According to r2SCAN+rVV10, H₂O adsorbed on a bare anatase TiO₂(001) slab (coverage 0.78 per nm², reacted: split into OH (on Ti) and H (on O), 1 O-H bond opened) (remark: the real surface's reconstruction is left out) has a shortest O-Ti bond length between adsorbate and surface of 1.86 Å, a shortest H-O bond length between adsorbate and surface of 1.00 Å and a shortest O-H···O hydrogen bond length, from surface H to acceptor O of 1.60 Å.
According to vdW-DF2, BuOH adsorbed on bare TiN(100) (coverage 0.86 per nm², intact) has a shortest O-Ti bond length between adsorbate and surface of 2.35 Å.